Calculated properties

| crystal | case | method | remark | log10 of the rate constant of the reaction from the adsorbed state in s⁻¹ (250 °C) |
|---|---|---|---|---|
| a-HfO$_2$ with an OH site density of 6.7 sites/nm² | reaction O-H* + Hf(NEtMe)4 → O-Hf(NEtMe)3* + HNEtMe (Hf(NEtMe)4 = tetrakis(ethylmethylamido)hafnium), 1.19 nm² cell, gas at 10 Pa | transition-state theory on optB88-vdW//r2SCAN+rVV10 | r2SCAN+rVV10 missed its lab check on sticking probabilities; an upper limit; crowded by its periodic images; includes a rearrangement of the surface; one patch of a glass that a learned potential made | 12.4 |
| a-SiO$_2$ with an OH site density of 4.1 sites/nm² | reaction O-[C3H9Si]* + AlH3(NMe3) → O-AlH2(NMe3)* + [C3H9Si]H (AlH3(NMe3) = trihydrido(trimethylamine)aluminium) at a full inhibitor layer of (dimethylamino)trimethylsilane (bound by SiMe3(NMe2) + H* → SiC3H9* + C2H7N; 2.8 per nm²), 1.45 nm² cell, gas at 10 Pa | transition-state theory on HSE06-D3(BJ)//r2SCAN+rVV10 | not checked against measurements; one patch of a glass that a learned potential made; the slab has a lower form; with estimated vibrations | 1.4 |